compound & space group & case & theory & remark & N(E) within ~0.4 eV of E$_{F}$ [states/eV per atom] \\
\hline
tetragonal HfCo$_{2}$Ga & P4/mmm, tetragonal & - & vdW-DF3-opt2 & doubtful: the average over energy may be far from the value at the Fermi level itself, and can even change the other way & 0.735 \\
tetragonal NbW$_{5}$Ga$_{2}$ & P$\bar{4}$m2, tetragonal & - & LAK & - & 0.298 \\
tetragonal YbRhIn$_{5}$ & P4/mmm, tetragonal & Ca substituting for Yb (Ca$_{Yb}$), substitution level 1/4 & optPBE-vdW & doubtful & 0.414 \\
tetragonal trinickel silicide & I4/mmm, tetragonal & - & GGA-PBEsol & - & 0.935 \\
orthorhombic Ta$_{2}$NbMoS$_{8}$ & Pmm2, orthorhombic & - & r2SCAN+rVV10 & - & 0.514 \\
trigonal Ba$_{6}$Pt$_{2}$Au & P$\bar{3}$1m, trigonal & Y substituting for Ba (Y$_{Ba}$), substitution level 1/18 & BEEF-vdW & - & 0.759 \\
tetragonal ZrNiCuSi$_{2}$ & I$\bar{4}$m2, tetragonal & Y substituting for Zr (Y$_{Zr}$), substitution level 1/5 & r2SCAN+rVV10 & - & 0.306 \\
tetragonal Mo$_{5}$Ir$_{4}$Rh & P4/mmm, tetragonal & W substituting for Mo (W$_{Mo}$) (site 2 of 3), x_W = 10% & r²SCAN & - & 0.573 \\